Calculated properties

DFT-r2SCAN gives Pt₂FeAl [I4/mmm, tetragonal] an E_form of -0.69 eV atom⁻¹.
DFT-r2SCAN predicts that Y₄CuBi [P2₁/m, monoclinic] has an E_form of -0.41 eV atom⁻¹.
DFT-r2SCAN gives Ca₂ZnAl₂ [C2/m, monoclinic] a bare Drude plasma energy of 3.67 eV, a smallest principal Drude plasma energy ħω_p of 2.93 eV, a lowest bulk plasmon energy of 11.97 eV, a −ε1/ε2 at 633 nm of 0.39, an opaque-surface solar absorptance α_sol of 38 % and a visible transmittance T_vis at a film thickness of 10 nm of 29 %.
DFT-r2SCAN gives V2Si [Pnma] an average Bader volume of V of 11.1 Å3 and an average Bader volume of Si of 17.7 Å3.
DFT-r2SCAN gives Ca₁₉Ag₈N₇ [Fm3̄m, cubic] an interband contribution to ε2 at 0.5 eV of 27, an interband contribution to ε2 at 0.75 eV of 9.8, an interband contribution to ε2 at 1 eV of 6.2, an interband contribution to ε2 at 1.25 eV of 6.2, an interband contribution to ε2 at 1.5 eV of 5.5 and an interband contribution to ε2 at 2 eV of 13.
DFT-r2SCAN gives BaTaRuAs₂ [I4̄m2, tetragonal] a real part of the dielectric function at 633 nm of 6.9 and an ε″(633 nm) of 9.6.
DFT-r2SCAN gives VRhP [Pnma, orthorhombic] a principal EFG component Vzz at the V site of 2.65 ×10²¹ V/m², an EFG asymmetry parameter η at the V site of 0.61, a V NQCC (absolute value) of 3.34 MHz, a highest ν_NQR(V) of 0.687 MHz, a principal EFG component Vzz at the Rh site of -0.46 ×10²¹ V/m² and an EFG asymmetry parameter η at the Rh site of 0.57.
DFT-r2SCAN predicts that Sc₅As₂Te₂ [Cmce, orthorhombic] has a principal EFG component Vzz at the As site of -1.22 ×10²¹ V/m², an EFG asymmetry parameter η at the As site of 0.23, an As NQCC (absolute value) of 9.20 MHz, a highest ν_NQR(As) of 4.64 MHz, a principal EFG component Vzz at the Te site of -2.19 ×10²¹ V/m² and an EFG asymmetry parameter η at the Te site of 0.23.